Compound	Space group	Functional	Near-Fermi-level density of states (DOS, window half-width ≈ 0.4 eV) [states/eV per atom]
Ca3Ag2Sn2As4	P-3m1	SCAN	0.141